Simulation summary

According to RPBE, interstitial N at the Σ9 (114)[1-10] symmetric tilt grain boundary in bcc Mo (one N atom per 0.21 nm² of boundary, pulled along its normal at 0 K with the lateral lattice held, 36-site bicrystal 4.5 Å across at its narrowest with boundaries 14 Å apart, strain counted from the clean bicrystal's length, tension positive) has a σnn(ε = 12%) of 18.7 GPa.